Computed values

Calculations on the bcc W(001)/C (8.3 atoms/nm²)/bcc W(001) interface (listed from the bottom up, close-packed rows parallel) with DFT (r2SCAN) (remark: an idealized interface) yield a mean net Bader charge on interlayer C of -1.69 e and a shortest C–W interatomic distance of 2.01 angstrom. With DFT (r2SCAN), we obtain for two hcp ruthenium(0001) electrodes joined by 3.5 carbon atoms per square nanometre (listed from the bottom up, close-packed rows parallel) (remark: an idealized interface) a mean net Bader charge on interlayer C of -0.89 e and a shortest C–Ru interatomic distance of 2.02 angstrom.